HSE run on NaIO2F2 [Cmcm], (110) surface, ending in half a plane of Na over F, from the bulk band edges finished: electron affinity = 1.99 eV
HSE run on orthorhombic Ca5Ga2Sb6 [Pbam], (010)-oriented surface, Sb-terminated, with Sb and Ca beneath, from the bulk band edges finished: electron affinity = 3.61 eV
HSE run on MgZnSi2As4 [I-4], (110) surface, ending in MgSiAs2 over As, from the bulk band edges finished: electron affinity = 3.50 eV
r²SCAN run on tetragonal GaAlTeO6 [P4_2nm], (101)-oriented surface, O-terminated, with Al beneath, from the bulk band edges finished: electron affinity = 4.98 eV
r2SCAN+rVV10 run on triclinic copper(II) triflate [P-1], (001)-oriented surface, terminated by 2 F, with F beneath, from the bulk band edges finished: electron affinity = 5.70 eV
HSE run on monoclinic LaY3O6 [C2], (001)-oriented surface, LaO2-terminated, with YO beneath, from the bulk band edges finished: electron affinity = 0.38 eV
r²SCAN run on cubic InAl3As4 [P-43m], (100)-oriented surface, terminated by In (out of InAl), with 2 As beneath, from the bulk band edges finished: electron affinity = 2.96 eV
HSE run on rhombohedral Bi6IrO12 [R-3], (10-11)-oriented surface, terminated by half a layer of BiO, with half a layer of O, half a layer of O, half a layer of BiO and BiO beneath, from the bulk band edges finished: electron affinity = 4.26 eV
r2SCAN+U run on monoclinic MgCoP4O12 [C2/c], (100)-oriented surface, terminated by O (out of PO), with half a layer of Co, O, P (out of PO) and O beneath, from the bulk band edges finished: electron affinity = 4.41 eV
r²SCAN run on tetragonal Sr4ZrTi3O12 [P4/mmm], (001)-oriented surface, ZrO2-terminated, with SrO beneath, from the bulk band edges finished: electron affinity = 2.77 eV
HSE run on monoclinic LaAu2(SO4)4 [C2/m], (100)-oriented surface, terminated by 2 O, with 2 O beneath, from the bulk band edges finished: electron affinity = 6.45 eV
r2SCAN+rVV10 run on monoclinic sodium yttrium bromide [P2_1/c], (010)-oriented surface, terminated by half a layer of Br, with half a layer of Br, Na, Br, NaY, Br, Na, 2 Br, 2 Br and Na beneath, from the bulk band edges finished: electron affinity = 2.60 eV
r²SCAN run on tetragonal Cu2BeSiSe4 [I-42m], (101)-oriented surface, terminated by half a layer of Be, with Se beneath, from the bulk band edges finished: electron affinity = 4.28 eV
r²SCAN run on type-II clathrate Ge [Fd-3m], (110) surface, ending in 2 Ge over 3 Ge, from the bulk band edges finished: electron affinity = 4.26 eV [experiment: Ge (cubic, Fd-3m): electron affinity = 4 eV]
HSE run on tetragonal BaGe2P2 [P4_2mc], (001)-oriented surface, terminated by half a layer of Ba, with 2 Ge beneath, from the bulk band edges finished: electron affinity = 2.88 eV
r²SCAN run on tetragonal NbVO5 [P4/nmm], (001)-oriented surface, O-terminated, with Nb and 4 O beneath, from the bulk band edges finished: electron affinity = 6.82 eV
r²SCAN run on CdZn4Se4S [Imm2], (010) surface, ending in Se over Zn and Zn, from the bulk band edges finished: electron affinity = 4.28 eV
HSE run on orthorhombic AgTeO2(NO3) [Pbcn], (100)-oriented surface, O-terminated, with O and AgTeON beneath, from the bulk band edges finished: electron affinity = 4.01 eV
r²SCAN run on orthorhombic Ba2SrO3 [Fddd], (102)-oriented surface, BaSrO2-terminated, with Ba2O2 beneath, from the bulk band edges finished: electron affinity = 0.60 eV
HSE run on tetragonal Sc2IrO6 [P4_2/mnm], (100)-oriented surface, O-terminated, with 2 O beneath, from the bulk band edges finished: electron affinity = 6.67 eV
HSE run on cubic La3Au3Sb4 [I-43d], (211)-oriented surface, Sb-terminated, with La beneath, from the bulk band edges finished: electron affinity = 3.37 eV
HSE run on orthorhombic molybdenum trioxide [Cmcm], (010)-oriented surface, O-terminated, with Mo beneath, from the bulk band edges finished: electron affinity = 7.90 eV [experiment: MoO3 (Pnma): electron affinity = 6.4 eV]
HSE run on SrTi2O5 [C2], (001) surface, ending in half a plane of Sr over O, from the bulk band edges finished: electron affinity = 1.87 eV
r²SCAN run on orthorhombic strontium orthogermanate [Fddd], (111)-oriented surface, Sr-terminated, with O beneath, from the bulk band edges finished: electron affinity = -0.37 eV